{"compound": "Cu", "space_group": "Fm-3m", "system": "Si-Cl pair (Si on Cu's site and Cl on Cu's site), 108-site supercell, 3.09 Å apart, on lattice sites 2.53 Å apart, sharing no host neighbours", "method": "PBEsol on rescaled r2SCAN geometries", "remark": "the same calculation in r2SCAN missed its lab check on indium's pairs in Cu and Ag", "binding energy (positive if they attract) [eV]": -0.062}